hybrid DFT (HSE06) predicts that a C atom (bonded to 3 Si at 1.98 to 2.00 Å; 0.0 Å from the defect's centre; 0.4 Å into the amorphous SiO2 from the interface at the Si face (0001) of 4H-SiC) at a C dangling bond (backed by three Si, a C adatom over a second-layer C) (charge 0; spin moment 1 μB; 0.4 Å into the amorphous SiO2 from the interface at the Si face (0001) of 4H-SiC) in a stack of N-incorporated SiO2 on the polar surfaces of 4H-SiC (remark: one small model of the interface) has an intrinsic-atomic-orbital (IAO) charge of C (ground state) of -0.70 e.